wurtzite GaN [P6_3mc, hexagonal], Be_Ga center, charge 0, spin 1/2, about C3v symmetry, nucleus: Ga with 4 N at 1.95 to 1.97 Å, 5.13 Å from the atom with the most spin, mean of 3 alike
functional: PBEsol on HSE06 geometries
remark: the isotropic part lacks core polarization
isotropic hyperfine parameter a(⁶⁹Ga): -6.73 MHz
anisotropic part (A∥ − a_iso)/2 of the ⁶⁹Ga hyperfine interaction: 2.02 MHz